r2SCAN with HSE06 band edges predicts that the point defect Al$_{V}$ in Al1 O9 V3 (C2/c, No. 15) (4e site, x = 0, y = 0.49, z = 0.25, in the growth limit that most favours the defect) has a formation energy with Fermi level in mid gap of 3.81 eV. r2SCAN with HSE06 band edges predicts that W on Bi's site in Ba5Bi2O10 (Cc) (site 4a at 0.02 0.35 0.7, in equilibrium with the phases into which the crystal would decompose) has a formation energy with Fermi level in mid gap of 0.61 eV. r2SCAN with HSE06 band edges gives the point defect Ba$_{Zn}$ in Ba1 O2 Zn1 (P3$_1$21, No. 152) (in the growth limit that most favours this defect) a formation energy with Fermi level in mid gap of 2.38 eV.